Calculations on CeZr11O24 (space group Cm) with r2SCAN yield a calculated E_gap of 2.5 eV. With r2SCAN, we obtain for the (2 0 1) W7Mo5 surface (space group Cmmm) a γ_surf of 3.3 J/m2. With r2SCAN, we obtain for neutral V_{N} in CaTiN2 (space group P4/nmm) a net magnetic moment of the vacancy supercell relative to the pristine supercell of 0.00 Bohr magnetons. Calculations on Cd_{In} in AgMg2InTe4 (space group I-42m) with r2SCAN+rVV10, against HSE06's band edges yield a donor ionisation energy (EC − ED) of 1.98 eV. With r2SCAN, we obtain for Zr6CoAs2 (space group P-62m) a K0 of 131 GPa. Calculations on Ba3ZnNb2O9 (space group P-3m1) with r2SCAN, at 300 K with vibrations yield a r2SCAN volume at 300 K including vibrational effects of 13.93 A^3/atom. With r2SCAN+rVV10, we obtain for the (10-1) surface of RhGa15Ge4Sb8Te4 (space group Cm) a γ_surf of 0.7 J/m2. Calculations on BiCd2AlO6 (space group P2_1/c) with r2SCAN+rVV10 yield a K0 of 183 GPa.